Relaxed structures from a DFT study of N2O adsorbed on bare Cu(100)

They can include metastable forms and reference structures, such as a clean host or a free molecule. Learned potentials proposed many of the starting structures, and made any amorphous part.

A slab (Cu64N2O), relaxed in r2SCAN+rVV10 with the first 32 atoms held:
67
Lattice="10.07 0 0 0 10.07 0 0 0 22" pbc="T T F"
Cu 1.259 1.259 5
Cu 3.776 1.259 5
Cu 6.294 1.259 5
Cu 8.811 1.259 5
Cu 1.259 3.776 5
Cu 3.776 3.776 5
Cu 6.294 3.776 5
Cu 8.811 3.776 5
Cu 1.259 6.294 5
Cu 3.776 6.294 5
Cu 6.294 6.294 5
Cu 8.811 6.294 5
Cu 1.259 8.811 5
Cu 3.776 8.811 5
Cu 6.294 8.811 5
Cu 8.811 8.811 5
Cu 0 0 6.78
Cu 2.518 0 6.78
Cu 5.035 0 6.78
Cu 7.553 0 6.78
Cu 0 2.518 6.78
Cu 2.518 2.518 6.78
Cu 5.035 2.518 6.78
Cu 7.553 2.518 6.78
Cu 0 5.035 6.78
Cu 2.518 5.035 6.78
Cu 5.035 5.035 6.78
Cu 7.553 5.035 6.78
Cu 0 7.553 6.78
Cu 2.518 7.553 6.78
Cu 5.035 7.553 6.78
Cu 7.553 7.553 6.78
Cu 6.297 3.777 8.503
Cu 1.258 1.252 8.56
Cu 3.786 1.273 8.589
Cu 6.298 1.27 8.576
Cu 8.803 1.274 8.594
Cu 1.256 3.774 8.562
Cu 3.783 3.777 8.574
Cu 8.803 3.773 8.581
Cu 1.259 6.3 8.552
Cu 3.803 6.298 8.617
Cu 6.282 6.298 8.603
Cu 8.799 6.277 8.588
Cu 1.259 8.816 8.573
Cu 3.781 8.794 8.585
Cu 6.278 8.795 8.588
Cu 8.82 8.815 8.553
Cu 2.517 0 10.306
Cu 5.027 0.018 10.288
Cu 0.017 2.511 10.304
Cu 2.508 2.513 10.297
Cu 0.015 5.045 10.298
Cu 2.502 5.042 10.29
Cu 0 7.554 10.309
Cu 2.477 7.556 10.305
Cu 7.595 7.568 10.29
Cu 0.002 10.065 10.312
Cu 7.56 10.056 10.29
Cu 5.012 2.493 10.381
Cu 7.579 2.491 10.378
Cu 5.007 5.02 10.357
Cu 7.579 5.059 10.372
Cu 5.023 7.567 10.448
O 6.301 3.776 11.143
N 5.086 7.508 12.402
N 5.116 7.475 13.502

A slab (Cu64N2O), relaxed in r2SCAN+rVV10 with the first 32 atoms held:
67
Lattice="10.07 0 0 0 10.07 0 0 0 22" pbc="T T F"
Cu 1.259 1.259 5
Cu 3.776 1.259 5
Cu 6.294 1.259 5
Cu 8.811 1.259 5
Cu 1.259 3.776 5
Cu 3.776 3.776 5
Cu 6.294 3.776 5
Cu 8.811 3.776 5
Cu 1.259 6.294 5
Cu 3.776 6.294 5
Cu 6.294 6.294 5
Cu 8.811 6.294 5
Cu 1.259 8.811 5
Cu 3.776 8.811 5
Cu 6.294 8.811 5
Cu 8.811 8.811 5
Cu 0 0 6.78
Cu 2.518 0 6.78
Cu 5.035 0 6.78
Cu 7.553 0 6.78
Cu 0 2.518 6.78
Cu 2.518 2.518 6.78
Cu 5.035 2.518 6.78
Cu 7.553 2.518 6.78
Cu 0 5.035 6.78
Cu 2.518 5.035 6.78
Cu 5.035 5.035 6.78
Cu 7.553 5.035 6.78
Cu 0 7.553 6.78
Cu 2.518 7.553 6.78
Cu 5.035 7.553 6.78
Cu 7.553 7.553 6.78
Cu 1.263 1.26 8.568
Cu 3.779 1.261 8.574
Cu 6.291 1.261 8.574
Cu 8.807 1.26 8.567
Cu 1.263 3.776 8.57
Cu 3.779 3.773 8.575
Cu 6.292 3.774 8.574
Cu 8.809 3.777 8.57
Cu 1.246 6.304 8.593
Cu 3.777 6.289 8.567
Cu 6.295 6.291 8.57
Cu 8.823 6.306 8.596
Cu 1.248 8.8 8.592
Cu 3.777 8.816 8.568
Cu 6.294 8.815 8.57
Cu 8.821 8.799 8.594
Cu 2.518 0.001 10.306
Cu 7.552 0.003 10.305
Cu 10.069 0.031 10.294
Cu 0 2.516 10.308
Cu 2.515 2.517 10.312
Cu 5.035 2.518 10.316
Cu 7.555 2.518 10.31
Cu 0.002 5.006 10.304
Cu 2.52 5.034 10.305
Cu 5.035 5.037 10.31
Cu 7.552 5.034 10.306
Cu 2.548 7.551 10.294
Cu 5.034 7.553 10.308
Cu 7.523 7.554 10.304
Cu 5.035 10.068 10.312
Cu 0.001 7.553 10.425
N 0.13 7.684 12.525
N 0.728 8.284 13.279
O 1.378 8.937 14.007

A slab (Cu64N2O), relaxed in r2SCAN+rVV10 with the first 32 atoms held:
67
Lattice="10.07 0 0 0 10.07 0 0 0 22" pbc="T T F"
Cu 1.259 1.259 5
Cu 3.776 1.259 5
Cu 6.294 1.259 5
Cu 8.811 1.259 5
Cu 1.259 3.776 5
Cu 3.776 3.776 5
Cu 6.294 3.776 5
Cu 8.811 3.776 5
Cu 1.259 6.294 5
Cu 3.776 6.294 5
Cu 6.294 6.294 5
Cu 8.811 6.294 5
Cu 1.259 8.811 5
Cu 3.776 8.811 5
Cu 6.294 8.811 5
Cu 8.811 8.811 5
Cu 0 0 6.78
Cu 2.518 0 6.78
Cu 5.035 0 6.78
Cu 7.553 0 6.78
Cu 0 2.518 6.78
Cu 2.518 2.518 6.78
Cu 5.035 2.518 6.78
Cu 7.553 2.518 6.78
Cu 0 5.035 6.78
Cu 2.518 5.035 6.78
Cu 5.035 5.035 6.78
Cu 7.553 5.035 6.78
Cu 0 7.553 6.78
Cu 2.518 7.553 6.78
Cu 5.035 7.553 6.78
Cu 7.553 7.553 6.78
Cu 6.294 6.294 8.509
Cu 1.258 1.258 8.583
Cu 3.767 1.258 8.562
Cu 6.295 1.259 8.566
Cu 8.821 1.26 8.562
Cu 1.258 3.766 8.562
Cu 3.788 3.788 8.599
Cu 6.293 3.786 8.585
Cu 8.799 3.789 8.599
Cu 1.258 6.295 8.566
Cu 3.787 6.293 8.584
Cu 8.802 6.294 8.584
Cu 1.259 8.822 8.562
Cu 3.788 8.799 8.598
Cu 6.295 8.802 8.583
Cu 8.8 8.8 8.598
Cu 0.002 0.003 10.318
Cu 2.516 0.002 10.318
Cu 5.029 0.014 10.303
Cu 7.56 0.016 10.304
Cu 0.002 2.516 10.318
Cu 2.514 2.515 10.316
Cu 5.029 2.5 10.302
Cu 7.559 2.504 10.304
Cu 0.014 5.029 10.304
Cu 2.499 5.029 10.3
Cu 0.016 7.56 10.304
Cu 2.504 7.559 10.303
Cu 5.01 5.009 10.384
Cu 7.576 5.012 10.383
Cu 5.012 7.578 10.379
Cu 7.579 7.58 10.381
O 6.297 6.299 11.139
N 4.364 5.084 13.394
N 4.098 6.032 13.87

A slab (Cu64N2O), relaxed in rev-vdW-DF2 with the first 32 atoms held:
67
Lattice="10.204 0 0 0 10.204 0 0 0 22.2926" pbc="T T F"
Cu 1.276 1.276 5.067
Cu 3.826 1.276 5.067
Cu 6.378 1.276 5.067
Cu 8.928 1.276 5.067
Cu 1.276 3.826 5.067
Cu 3.826 3.826 5.067
Cu 6.378 3.826 5.067
Cu 8.928 3.826 5.067
Cu 1.276 6.378 5.067
Cu 3.826 6.378 5.067
Cu 6.378 6.378 5.067
Cu 8.928 6.378 5.067
Cu 1.276 8.928 5.067
Cu 3.826 8.928 5.067
Cu 6.378 8.928 5.067
Cu 8.928 8.928 5.067
Cu 0 0 6.87
Cu 2.551 0 6.87
Cu 5.102 0 6.87
Cu 7.653 0 6.87
Cu 0 2.551 6.87
Cu 2.551 2.551 6.87
Cu 5.102 2.551 6.87
Cu 7.653 2.551 6.87
Cu 0 5.102 6.87
Cu 2.551 5.102 6.87
Cu 5.102 5.102 6.87
Cu 7.653 5.102 6.87
Cu 0 7.653 6.87
Cu 2.551 7.653 6.87
Cu 5.102 7.653 6.87
Cu 7.653 7.653 6.87
Cu 1.277 1.276 8.691
Cu 3.813 1.257 8.671
Cu 6.373 1.273 8.655
Cu 8.941 1.293 8.665
Cu 1.258 3.809 8.666
Cu 3.823 3.819 8.686
Cu 6.367 3.852 8.7
Cu 8.897 3.857 8.702
Cu 1.27 6.376 8.659
Cu 3.851 6.367 8.693
Cu 6.39 6.382 8.712
Cu 8.895 6.392 8.718
Cu 1.291 8.943 8.667
Cu 3.861 8.9 8.704
Cu 6.394 8.897 8.717
Cu 8.94 8.941 8.667
Cu 7.65 0.096 10.428
Cu 5.1 2.482 10.426
Cu 7.647 2.539 10.428
Cu 2.553 2.552 10.445
Cu 10.199 2.551 10.447
Cu 0 5.096 10.428
Cu 2.475 5.095 10.414
Cu 0.083 7.657 10.422
Cu 2.549 7.653 10.419
Cu 2.553 10.198 10.448
Cu 5.101 10.202 10.437
Cu 10.197 10.202 10.436
Cu 4.966 4.948 10.53
Cu 7.827 7.876 10.54
Cu 7.692 5.002 10.596
Cu 5.076 7.704 10.59
N 5.667 6.241 11.745
N 6.872 6.091 12.104
O 7.609 7.171 12.347

A slab (Cu64N2O), relaxed in vdW-DF2 with the first 32 atoms held:
67
Lattice="10.6168 0 0 0 10.6168 0 0 0 23.1946" pbc="T T F"
Cu 1.327 1.327 5.271
Cu 3.981 1.327 5.271
Cu 6.636 1.327 5.271
Cu 9.289 1.327 5.271
Cu 1.327 3.981 5.271
Cu 3.981 3.981 5.271
Cu 6.636 3.981 5.271
Cu 9.289 3.981 5.271
Cu 1.327 6.636 5.271
Cu 3.981 6.636 5.271
Cu 6.636 6.636 5.271
Cu 9.289 6.636 5.271
Cu 1.327 9.289 5.271
Cu 3.981 9.289 5.271
Cu 6.636 9.289 5.271
Cu 9.289 9.289 5.271
Cu 0 0 7.148
Cu 2.655 0 7.148
Cu 5.308 0 7.148
Cu 7.963 0 7.148
Cu 0 2.655 7.148
Cu 2.655 2.655 7.148
Cu 5.308 2.655 7.148
Cu 7.963 2.655 7.148
Cu 0 5.308 7.148
Cu 2.655 5.308 7.148
Cu 5.308 5.308 7.148
Cu 7.963 5.308 7.148
Cu 0 7.963 7.148
Cu 2.655 7.963 7.148
Cu 5.308 7.963 7.148
Cu 7.963 7.963 7.148
Cu 1.323 1.325 9.049
Cu 3.957 1.304 9.011
Cu 6.626 1.325 8.986
Cu 9.309 1.351 9.003
Cu 1.306 3.954 9.007
Cu 3.977 3.971 9.036
Cu 1.323 6.632 8.993
Cu 4.017 6.62 9.05
Cu 6.642 6.639 9.022
Cu 1.352 9.313 9.005
Cu 9.301 9.302 9.018
Cu 6.62 4.03 9.074
Cu 9.248 4.027 9.059
Cu 9.231 6.664 9.104
Cu 6.668 9.229 9.11
Cu 4.036 9.252 9.063
Cu 5.302 0.013 10.846
Cu 7.954 0.142 10.833
Cu 5.299 2.564 10.832
Cu 7.951 2.634 10.832
Cu 0.019 5.302 10.834
Cu 2.557 5.298 10.819
Cu 0.134 7.966 10.825
Cu 2.655 7.964 10.825
Cu 2.652 2.654 10.859
Cu 10.608 2.653 10.864
Cu 2.652 10.609 10.862
Cu 10.601 10.609 10.852
Cu 5.093 5.078 10.997
Cu 8.09 5.128 11.084
Cu 5.235 8.084 11.074
Cu 8.277 8.326 11.066
N 5.879 6.488 12.122
N 7.085 6.34 12.448
O 7.823 7.444 12.768

A slab (Cu64N2O), relaxed in rev-vdW-DF2 with the first 32 atoms held:
67
Lattice="10.204 0 0 0 10.204 0 0 0 22.2926" pbc="T T F"
Cu 1.276 1.276 5.067
Cu 3.826 1.276 5.067
Cu 6.378 1.276 5.067
Cu 8.928 1.276 5.067
Cu 1.276 3.826 5.067
Cu 3.826 3.826 5.067
Cu 6.378 3.826 5.067
Cu 8.928 3.826 5.067
Cu 1.276 6.378 5.067
Cu 3.826 6.378 5.067
Cu 6.378 6.378 5.067
Cu 8.928 6.378 5.067
Cu 1.276 8.928 5.067
Cu 3.826 8.928 5.067
Cu 6.378 8.928 5.067
Cu 8.928 8.928 5.067
Cu 0 0 6.87
Cu 2.551 0 6.87
Cu 5.102 0 6.87
Cu 7.653 0 6.87
Cu 0 2.551 6.87
Cu 2.551 2.551 6.87
Cu 5.102 2.551 6.87
Cu 7.653 2.551 6.87
Cu 0 5.102 6.87
Cu 2.551 5.102 6.87
Cu 5.102 5.102 6.87
Cu 7.653 5.102 6.87
Cu 0 7.653 6.87
Cu 2.551 7.653 6.87
Cu 5.102 7.653 6.87
Cu 7.653 7.653 6.87
Cu 6.381 3.827 8.606
Cu 1.274 1.268 8.67
Cu 3.836 1.29 8.699
Cu 6.382 1.286 8.685
Cu 8.919 1.291 8.705
Cu 1.273 3.824 8.673
Cu 3.832 3.827 8.683
Cu 8.921 3.824 8.691
Cu 1.276 6.384 8.662
Cu 3.855 6.382 8.73
Cu 6.365 6.383 8.713
Cu 8.916 6.359 8.698
Cu 1.276 8.933 8.681
Cu 3.832 8.911 8.696
Cu 6.361 8.912 8.698
Cu 8.938 8.933 8.663
Cu 2.549 -0.001 10.44
Cu 5.094 0.021 10.42
Cu 0.015 2.544 10.438
Cu 2.543 2.545 10.431
Cu 0.014 5.112 10.433
Cu 2.537 5.11 10.425
Cu 0.001 7.655 10.442
Cu 2.509 7.657 10.436
Cu 7.697 7.667 10.422
Cu 0.002 10.199 10.445
Cu 7.661 10.191 10.425
Cu 5.08 2.527 10.51
Cu 7.678 2.527 10.508
Cu 5.077 5.083 10.483
Cu 7.678 5.124 10.503
Cu 5.089 7.666 10.584
O 6.386 3.826 11.284
N 5.147 7.617 12.56
N 5.172 7.59 13.668

A slab (Cu64N2O), relaxed in vdW-DF2 with the first 32 atoms held:
67
Lattice="10.6168 0 0 0 10.6168 0 0 0 23.1946" pbc="T T F"
Cu 1.327 1.327 5.271
Cu 3.981 1.327 5.271
Cu 6.636 1.327 5.271
Cu 9.289 1.327 5.271
Cu 1.327 3.981 5.271
Cu 3.981 3.981 5.271
Cu 6.636 3.981 5.271
Cu 9.289 3.981 5.271
Cu 1.327 6.636 5.271
Cu 3.981 6.636 5.271
Cu 6.636 6.636 5.271
Cu 9.289 6.636 5.271
Cu 1.327 9.289 5.271
Cu 3.981 9.289 5.271
Cu 6.636 9.289 5.271
Cu 9.289 9.289 5.271
Cu 0 0 7.148
Cu 2.655 0 7.148
Cu 5.308 0 7.148
Cu 7.963 0 7.148
Cu 0 2.655 7.148
Cu 2.655 2.655 7.148
Cu 5.308 2.655 7.148
Cu 7.963 2.655 7.148
Cu 0 5.308 7.148
Cu 2.655 5.308 7.148
Cu 5.308 5.308 7.148
Cu 7.963 5.308 7.148
Cu 0 7.963 7.148
Cu 2.655 7.963 7.148
Cu 5.308 7.963 7.148
Cu 7.963 7.963 7.148
Cu 6.636 3.981 8.925
Cu 1.327 1.315 9.018
Cu 6.636 1.337 9.045
Cu 1.328 3.981 9.027
Cu 3.991 3.981 9.046
Cu 9.281 3.981 9.045
Cu 1.328 6.648 9.018
Cu 6.636 6.626 9.045
Cu 1.328 9.29 9.039
Cu 3.97 9.29 9.018
Cu 6.635 9.29 9.027
Cu 9.302 9.29 9.018
Cu 3.998 1.343 9.066
Cu 9.273 1.344 9.066
Cu 3.998 6.619 9.066
Cu 9.275 6.62 9.065
Cu 0.016 5.321 10.849
Cu 7.975 7.978 10.849
Cu 0.014 2.642 10.851
Cu 2.639 2.641 10.85
Cu 5.268 2.613 10.94
Cu 8.002 2.615 10.94
Cu 2.641 5.322 10.851
Cu 5.269 5.347 10.937
Cu 8.003 5.348 10.932
Cu 0.006 7.969 10.861
Cu 2.649 7.969 10.861
Cu 5.296 7.976 10.851
Cu 0.006 10.611 10.861
Cu 2.648 10.611 10.861
Cu 5.295 10.602 10.851
Cu 7.976 10.603 10.851
O 6.632 3.978 11.615
N 7.896 5.46 14.313
N 6.931 5.331 14.827
